Calculated properties

amorphous InGaZnO4 of low density (5.53 g/cm³), Zn atom (bonded to 4 O; to 3 O without the defect; 2.18 Å from the defect) at an O vacancy (charge +2; the missing O was bonded to 1 Ga and 2 Zn; nearest metals Zn at 2.2 Å, Ga at 2.3 Å, Zn at 2.5 Å, Zn at 3.1 Å and Ga at 3.7 Å) / LAK on r2SCAN geometries (remark: such values missed their lab check; a learned potential made the glass) / quadrupole coupling C_Q of ⁶⁷Zn: -28.5 MHz
amorphous InGaZnO_x (In/Ga/Zn molar ratio 5/1/6), Zn atom (bonded to 4 O; 3.39 Å from the defect) at interstitial H (charge -1; as H on metal; nearest metals Zn at 1.9 Å, In at 2.0 Å, In at 2.2 Å, Zn at 3.2 Å and Ga at 3.3 Å) / r2SCAN (remark: such values missed their lab check; a learned potential made the glass; usually not the lowest form at this charge) / quadrupole coupling C_Q of ⁶⁷Zn: 17.0 MHz / field-gradient asymmetry η: 0.85
amorphous InGaZnO_x (In/Ga/Zn molar ratio 2/2/1), Zn atom (neighbours O at 1.88, 1.94, 2.01 and 2.03 Å; nearest metal In at 2.92 Å; 2.66 Å from the defect) at interstitial H (charge +1; as a hydroxyl; nearest metals Ga at 2.3 Å, Ga at 2.4 Å, Ga at 2.6 Å, Zn at 2.7 Å and In at 2.7 Å) / HSE06 on r2SCAN geometries (remark: such values missed their lab check; a learned potential made the glass) / quadrupole coupling C_Q of ⁶⁷Zn: -27.6 MHz / field-gradient asymmetry η: 0.34
amorphous InGaZnO_x (In/Ga/Zn molar ratio 1/1/2), Zn atom (bonded to 4 O at 1.93 to 2.04 Å), pristine, quenched model 2 / LAK on r2SCAN geometries (remark: such values missed their lab check; a learned potential made the glass) / quadrupole coupling C_Q of ⁶⁷Zn: 22.4 MHz
amorphous In-Ga-Zn oxide (In:Ga:Zn = 2:1:3), Zn atom (bonded to 3 O at 1.87 to 1.93 Å), defect-free, quenched sample 1 / r2SCAN (remark: such values missed their lab check; a learned potential made the glass) / quadrupole coupling C_Q of ⁶⁷Zn: 53.8 MHz / field-gradient asymmetry η: 0.30
amorphous indium zinc oxide with an atomic In:Zn ratio of 1:3, Zn atom (bonded to 4 O; 2.54 Å from the defect) at interstitial H (charge -1; as a hydroxyl; nearest metals Zn at 2.3 Å, Zn at 2.4 Å, Zn at 2.5 Å, Zn at 2.7 Å and Zn at 2.9 Å) / LAK on r2SCAN geometries (remark: such values missed their lab check; a learned potential made the glass; it may ionize in a larger cell; metals trap two of the electrons, and in HSE06 such forms are almost never as stable as charge +1; includes a lasting rearrangement of the glass) / quadrupole coupling C_Q of ⁶⁷Zn: -20.3 MHz
amorphous InGaZnO_x (In/Ga/Zn molar ratio 1/2/1), Zn atom (bonded to 4 O; 3.55 Å from the defect) at an O vacancy holding one H (charge +1; as H on metal; the missing O was bonded to 1 In, 1 Ga and 1 Zn; nearest metals Ga at 1.8 Å, In at 2.1 Å, Zn at 2.5 Å, Ga at 2.8 Å and Zn at 3.4 Å) / r2SCAN (remark: such values missed their lab check; a learned potential made the glass) / quadrupole coupling C_Q of ⁶⁷Zn: 28.8 MHz / field-gradient asymmetry η: 0.33
amorphous In-Ga-Zn oxide (In:Ga:Zn = 1:1:4), Zn atom (bonded to 4 O; to 5 O without the defect; 2.39 Å from the defect) at an O vacancy (charge +2; the missing O was bonded to 2 In and 2 Zn; nearest metals Zn at 2.4 Å, In at 2.4 Å, In at 2.4 Å, Zn at 2.9 Å and Zn at 3.4 Å) / r2SCAN (remark: such values missed their lab check; a learned potential made the glass) / quadrupole coupling C_Q of ⁶⁷Zn: 15.2 MHz / field-gradient asymmetry η: 0.57
amorphous InGaZnO_x (In/Ga/Zn molar ratio 5/1/3), Zn atom (bonded to 4 O at 1.95 to 2.00 Å), pristine, quenched model 1 / HSE06 on r2SCAN geometries (remark: such values missed their lab check; a learned potential made the glass) / quadrupole coupling C_Q of ⁶⁷Zn: 16.7 MHz
amorphous InGaZnO_x (In/Ga/Zn molar ratio 4/1/1), Zn atom (bonded to 4 O; 3.00 Å from the defect) at an O vacancy holding one H (charge +1; as H on metal; the missing O was bonded to 3 In and 1 Ga; nearest metals In at 2.1 Å, Ga at 2.2 Å, In at 2.3 Å, In at 2.7 Å and Zn at 3.0 Å) / LAK on r2SCAN geometries (remark: such values missed their lab check; a learned potential made the glass) / quadrupole coupling C_Q of ⁶⁷Zn: 25.9 MHz
amorphous gallium zinc oxide with an atomic Ga:Zn ratio of 1:5, Zn atom (bonded to 3 O at 1.85 to 1.91 Å), pristine, quenched model 1 / LAK on r2SCAN geometries (remark: such values missed their lab check; a learned potential made the glass) / quadrupole coupling C_Q of ⁶⁷Zn: 55.9 MHz
amorphous indium zinc oxide with an atomic In:Zn ratio of 1:1, Zn atom (neighbours O at 1.94, 1.97 and 2.11 Å; H at 1.77 and 1.79 Å; nearest metal In at 2.87 Å; 1.77 Å from the defect) at an O vacancy holding two H (charge 0; as two H on metals; the missing O was bonded to 3 In and 1 Zn; nearest metals Zn at 1.9 Å, In at 2.1 Å, In at 2.2 Å, In at 2.7 Å and Zn at 3.2 Å) / LAK on r2SCAN geometries (remark: such values missed their lab check; a learned potential made the glass) / quadrupole coupling C_Q of ⁶⁷Zn: 24.0 MHz / field-gradient asymmetry η: 0.26